compound & symmetry & theory & remark & result & measured \\
\hline
rock salt NaI & - & revPBE & - & highest phonon at Γ with LO-TO splitting 155 cm⁻¹; LO phonon at Γ 155 cm⁻¹ & zone-centre LO phonon 170 cm⁻¹ (at 77 or 295 K) \\
diamond cubic Sn & - & optB88-vdW & the same as without the splitting, since it has no polar mode & highest phonon at Γ with LO-TO splitting 173 cm⁻¹ & zone-centre LO phonon 6 THz (α (diamond type)) \\
perovskite MnTbO3 & - & PBE0 & - & highest phonon at Γ with LO-TO splitting 733 cm⁻¹ & - \\
magnetite (Fe3O4) & - & PBE+D3 & D3 may have made this false; the same as without the splitting, since it is a metal in PBE+D3 & highest phonon at Γ with LO-TO splitting 616 cm⁻¹ & - \\
monoclinic CuO & - & r²SCAN+D3 & with HSE06's ε∞ & highest phonon at Γ with LO-TO splitting 657 cm⁻¹ & - \\
c-Si & - & HSEsol & - & highest phonon at Γ with LO-TO splitting 532 cm⁻¹ & zone-centre LO phonon 520 cm⁻¹ (single crystal, wafer substrate, Raman) \\
MnBi2Te4 & R-3m & revPBE+D3 & D3 may have made this false & highest phonon at Γ with LO-TO splitting 157 cm⁻¹ & - \\
CdCl2 & R-3m & PBEsol, harmonic, on the crystal relaxed again in that & relaxed again to a c axis 7% longer than its ground state's & highest phonon at Γ with LO-TO splitting 231 cm⁻¹ & - \\
WOCl4 & I4 & r²SCAN+rVV10 & - & highest phonon at Γ with LO-TO splitting 919 cm⁻¹ & - \\
geikielite (MgTiO3) & R-3 & DFT-LDA & - & highest phonon at Γ with LO-TO splitting 812 cm⁻¹ & - \\
diamond-cubic Ge & - & r2SCAN meta-GGA & from a repeat of the vibrations alone; the same as without the splitting, since it has no polar mode & highest phonon at Γ with LO-TO splitting 298 cm⁻¹ & zone-centre LO phonon 9.02 THz, or 301 cm⁻¹ (diamond) \\
wurtzite AlN & - & r²SCANh & - & highest phonon at Γ with LO-TO splitting 937 cm⁻¹ & zone-centre LO phonon 895 cm⁻¹ (wurtzite, 298 K, E1, Raman scattering) \\
AlTa2C MAX phase & - & AM05 & the same as without the splitting, since it is a metal in AM05 & highest phonon at Γ with LO-TO splitting 687 cm⁻¹ & - \\
FeGdO3 & Pnma & RPBE & - & highest phonon at Γ with LO-TO splitting 531 cm⁻¹ & - \\
Sc3CrO6 & R-3 & DFT-LDA & - & highest phonon at Γ with LO-TO splitting 724 cm⁻¹ & - \\
olivine NiLiPO4 & - & PBE+U & - & highest phonon at Γ with LO-TO splitting 1127 cm⁻¹ & - \\
α-Cr2O3 & - & revPBE+D3 & - & highest phonon at Γ with LO-TO splitting 665 cm⁻¹ & - \\
CrBr3 & R-3 & r²SCAN+U+rVV10, harmonic & with Born charges and ε∞ in PBEsol+U & highest phonon at Γ with LO-TO splitting 311 cm⁻¹ & - \\
tetragonal spinel Mn3O4 & - & r²SCAN+rVV10 & with HSE06's ε∞ & highest phonon at Γ with LO-TO splitting 711 cm⁻¹ & - \\
Mg2Si & Fm-3m & r²SCANh & - & highest phonon at Γ with LO-TO splitting 359 cm⁻¹; LO phonon at Γ 359 cm⁻¹ & zone-centre LO phonon 350 cm⁻¹ (300 K, free-carrier Drude term subtracted, dispersive Fourier reflection spectroscopy) \\
B1 SrS & - & B3LYP & - & highest phonon at Γ with LO-TO splitting 282 cm⁻¹; LO phonon at Γ 282 cm⁻¹ & zone-centre LO phonon 282 cm⁻¹ \\
NiO & Fm-3m & revPBE & - & highest phonon at Γ with LO-TO splitting 418 cm⁻¹; LO phonon at Γ 418 cm⁻¹ & zone-centre LO phonon 580 cm⁻¹ (298 K, green NiO, infrared) \\
epsilon-FeSi & P2_13 & LAK & the same as without the splitting, since it is a metal in LAK & highest phonon at Γ with LO-TO splitting 437 cm⁻¹ & - \\
LiF & Fm-3m & r²SCAN0 & - & highest phonon at Γ with LO-TO splitting 678 cm⁻¹; LO phonon at Γ 678 cm⁻¹ & zone-centre LO phonon 659 cm⁻¹ (NaCl type) \\
wurtzite GaN & - & r²SCAN, harmonic & - & highest phonon at Γ with LO-TO splitting 739 cm⁻¹ & zone-centre LO phonon 744 cm⁻¹ (wurtzite, A1 (E parallel to c)) \\
FePS3 & C2/m & DFT (PBE) & - & highest phonon at Γ with LO-TO splitting 563 cm⁻¹ & - \\
MgFe2O4 & Imma & RPBE & the same as without the splitting, since it is a metal in RPBE & highest phonon at Γ with LO-TO splitting 590 cm⁻¹ & - \\
wulfenite (MoPbO4) & - & RPBE & - & highest phonon at Γ with LO-TO splitting 852 cm⁻¹ & - \\
delafossite CuLaO2 & R-3m & BLYP & - & highest phonon at Γ with LO-TO splitting 647 cm⁻¹ & - \\
TiS3 & P21/m & r²SCAN0 & - & highest phonon at Γ with LO-TO splitting 609 cm⁻¹ & - \\
cubic spinel Cr2CdO4 & - & RPBE & - & highest phonon at Γ with LO-TO splitting 626 cm⁻¹ & - \\
1T-TiSe2 & P-3m1 & DFT (PBE) & the same as without the splitting, since it is a metal in PBE & highest phonon at Γ with LO-TO splitting 287 cm⁻¹ & - \\